Computed values

orthorhombic CaAu$_{2}$ in Imma, neutral calcium vacancy, 24-atom cell, Ca-rich by GGA-PBEsol → defect formation energy 3.38 eV
monoclinic Pb$_{2}$Cd$_{2}$Sn$_{4}$Te$_{7}$S in Cm by HSE06 → theoretical bandgap energy 0.00 eV
trigonal In$_{4}$P$_{2}$AsSb in P3m1, neutral indium vacancy (next to 3 P and 1 Sb), 32-atom cell by r²SCAN (remark: doubtful: the moment doesn't fit the electron count, so bands are partly filled on this k-mesh) → theoretical E$_{LUMO}$ − E$_{HOMO}$ 0.000 eV
monoclinic Mo$_{2}$SSe$_{2}$Te in Cm by rVV10 → theoretical lowest direct band-gap energy E$_{dir}$ 1.105 eV
orthorhombic Ge$_{3}$Si in Pmm2, (010) surface plane, 6.5 Å film, hydrogen-capped by r²SCAN+D3(BJ) → theoretical bandgap energy 1.12 eV
Sr2IrCoSi2 in P-4m2, Pt substituting for Ir, 1 in 4 by MS1 (remark: doubtful: it includes the strain energy of another functional's geometry) → substitution energy E$_{sub}$ -0.33 eV
trigonal Ga$_{3}$N$_{2}$P in P31m, oxygen replacing nitrogen (site 2 of 2), 1 in 12 by r²SCAN → lattice parameter a 5.919 Å, lattice constant c 5.636 Å, average distance from the dopant site to its 4 nearest neighbors 2.061 Å, relative change in mean atomic volume 1.349 %
orthorhombic Ti$_{3}$S in Cmcm, (010) surface plane, 9.2 Å film by WC → theoretical bandgap energy 0.00 eV [measured: bulk Ti3S (phase not stated): band gap = 0 eV (metallic, no gap)]
TiPt$_{2}$Al, (110)-cut slab, about 8 Å thick, with In for the outermost Al by r²SCAN → density of states N(E) averaged over approximately E$_{F}$ ± 0.2 eV 0.570 states/eV per atom, spin polarization near E$_{F}$ 8.56 %, largest atomic spin magnetic moment 0.701 Bohr magnetons
hexagonal Zr$_{6}$Ga$_{2}$Al in P$\bar{6}$2m, (10$\bar{1}$0) surface plane, 13.0 Å film by r²SCAN → density of states N(E) averaged over approximately E$_{F}$ ± 0.2 eV 1.347 states/eV per atom
monoclinic VTaO$_{4}$ in P2/c, neutral oxygen vacancy (next to 1 Ta and 2 V), 24-atom cell by HSE06 → theoretical E$_{LUMO}$ − E$_{HOMO}$ 1.192 eV, total spin magnetic moment of the cell 8 Bohr magnetons, largest atomic spin magnetic moment 1.710 Bohr magnetons
1T-niobium disulphide, selenium replacing sulfur, 5.56% Se by optPBE-vdW → density of states N(E) averaged over approximately E$_{F}$ ± 0.4 eV 0.501 states/eV per atom
Sc3Cu4Sn2 in P31m, neutral Cu vacancy (6-fold site), 27-atom cell, from the pure elements by OFR2 (remark: doubtful: it includes the strain energy of another functional's geometry) → defect formation energy 1.48 eV
β-K2SO4-type dibarium silicate by DD-PBE0 → theoretical widest DOS gap near the Fermi level E$_{F}$ 7.458 eV, theoretical E$_{LUMO}$ − E$_{HOMO}$ 7.458 eV
La2Fe3 in P-3m1 by r²SCAN → density of states N(E) averaged over approximately E$_{F}$ ± 0.4 eV 0.950 states/eV per atom, spin polarization near E$_{F}$ -23.61 %, largest atomic spin magnetic moment 2.612 Bohr magnetons
tetragonal TiCuSb in I4/mmm by BEEF-vdW → density of states N(E) averaged over approximately E$_{F}$ ± 0.4 eV 0.667 states/eV per atom